First-principles data

Calculations on the reaction [C4H9S]* + MoO2Br2 → Br* + [C4H9S]MoO2Br* at a full inhibitor layer of butanethiol (bound by BuSH → C4H9S* + ½ H2; 5.6 per nm²), less one molecule per cell, on bare TiN(100) (1.78 nm² cell, gas at 10 Pa) with transition-state theory on rev-vdW-DF2//r2SCAN+rVV10 (remark: not checked against measurements; a higher saddle may lie on the way; from a constrained structure, not a true saddle; its electronic state is in doubt; the reference layer relaxed to a lower form; the top is only an upper limit; the top may be a constrained point on the way into the layer; the top of the way in, as none of the reaction's own was located; with estimated vibrations) yield a log10 of the rate constant from the adsorbed state in s⁻¹ at 400 °C of 6.3 and a log10(r<sub>fwd</sub> / s⁻¹) per site at 400 °C, reverse reaction neglected of -4.7. Calculations on the reaction Ru(EtCp)2 → C14H17Ru* + H* (by C-H scission; Ru(EtCp)2 = bis(ethylcyclopentadienyl)ruthenium) at a full inhibitor layer of aniline (bound by aniline → C6H6N* + ½ H2; 3.3 per nm²) on clean (10-10) facet of Ru (surface cell area 0.92 nm², p = 10 Pa) with transition-state theory on rev-vdW-DF2//r2SCAN+rVV10 (remark: not checked against measurements; assumes that the H is carried off; crowded by its periodic images; its electronic state is in doubt; r2SCAN+rVV10's magnetism here may be an artefact; the inhibitors move aside, over an unknown barrier; with estimated vibrations) yield a base-10 logarithm of the per-site net rate in s⁻¹ at 150 °C, assuming no competing reactions of -13.8, a base-10 logarithm of the per-site net rate in s⁻¹ at 250 °C, assuming no competing reactions of -11.3 and a base-10 logarithm of the per-site net rate in s⁻¹ at 350 °C, assuming no competing reactions of -9.6. Calculations on the reaction [C7H7N]H* + Hf(NMe2)4 → [C7H7N]Hf(NMe2)3* + HNMe2 (Hf(NMe2)4 = tetrakis(dimethylamido)hafnium) at a full inhibitor layer of p-toluidine (bound by toluidine + OH* → C7H8N* + H2O; 4.2 per nm²) on amorphous HfO2 with 6.7 OH per nm² (1.19 nm² cell, gas at 10 Pa) with transition-state theory on HSE06-D3(BJ)//r2SCAN+rVV10 (remark: not checked against measurements; from a constrained structure, not a true saddle; one patch of a glass that a learned potential made; the final products' energy is unknown; with estimated vibrations) yield a base-10 logarithm of the per-site net rate in s⁻¹ at 150 °C, assuming no competing reactions of -58.5, a base-10 logarithm of the per-site net rate in s⁻¹ at 250 °C, assuming no competing reactions of -48.8 and a base-10 logarithm of the per-site net rate in s⁻¹ at 350 °C, assuming no competing reactions of -42.2. Calculations on the reaction O-H* + MoO2(acac)2 → O-MoO2(acac)* + Hacac (MoO2(acac)2 = bis(acetylacetonato)dioxomolybdenum) at a full inhibitor layer of acetic acid (bound by AcOH + OH* → C2H3O2* + H2O; 5.4 per nm²), less one molecule per cell, on a-Al<sub>2</sub>O<sub>3</sub> slab with 7.2 surface OH per nm² (surface cell area 1.11 nm², p = 10 Pa) with transition-state theory on rev-vdW-DF2//r2SCAN+rVV10 (remark: not checked against measurements; one patch of a glass that a learned potential made; the inhibitors move aside, over an unknown barrier; the reference layer relaxed to a lower form; the slab has a lower form; with estimated vibrations) yield a base-10 logarithm of the per-site net rate in s⁻¹ at 150 °C, assuming no competing reactions of -24.5, a base-10 logarithm of the per-site net rate in s⁻¹ at 250 °C, assuming no competing reactions of -20.7 and a base-10 logarithm of the per-site net rate in s⁻¹ at 350 °C, assuming no competing reactions of -18.1. Calculations on the reaction MoO2Br2 → MoO2Br* + Br* at a full inhibitor layer of (dimethylamino)trimethylsilane (bound by SiMe3(NMe2) → SiC5H14N* + ½ H2; 2.0 per nm²) on bare W(110) (1.48 nm² cell) with optB88-vdW//r2SCAN+rVV10 (remark: not checked against measurements; a higher saddle may lie on the way) yield an apparent activation energy relative to the separated reactants of -3.60 eV, a reaction barrier from the adsorbed state of 0.37 eV and a shift of the transition-state energy by the inhibitor, inhibited less uninhibited surface, each at its best site of 1.36 eV. Calculations on triisobutylaluminium adsorbed on a full inhibitor layer of butanethiol (bound by BuSH → C4H9S* + ½ H2; 5.9 per nm²) on clean (110) facet of Mo (in-plane cell area 1.54 nm²) with transition-state theory on r2SCAN+rVV10 (remark: not checked against measurements; with estimated vibrations) yield a log10[k<sub>des</sub>,mol (s⁻¹)] at 150 °C of 12.5. With rev-vdW-DF2//r2SCAN+rVV10, we obtain for the reaction Ru(acac)2* + H2 → RuH(acac)* + Hacac on amorphous MoO3 with 4.1 OH per nm² (a model of molybdenum's native oxide), carrying the product of O-H* + Ru(acac)3 → O-Ru(acac)2* + Hacac (in-plane cell area 1.46 nm²) (remark: not checked against measurements; one patch of a glass that a learned potential made; the precursor's own reaction is doubtful) a reaction barrier from the adsorbed state of 1.49 eV, an apparent activation energy relative to the separated reactants of 1.41 eV, a reaction energy with the products still adsorbed, referenced to the separated reactants of 0.11 eV, an E(separated products) − E(separated reactants) of 1.96 eV and a product desorption energy of 1.84 eV. Calculations on tricarbonyl(trimethylenemethane)ruthenium adsorbed on GaN(0001) with θ(OH) = 0.75 and θ(H<sub>2</sub>O) = 0.25 per top-layer Ga atom (surface cell area 1.05 nm², p = 10 Pa) with transition-state theory on r2SCAN+rVV10 (remark: not checked against measurements; the polar slab has an unscreened field; the slab has a lower form) yield a log10 of the equilibrium fractional coverage of the molecular (non-dissociated) precursor state at 250 °C, ignoring its reactions of -8.8.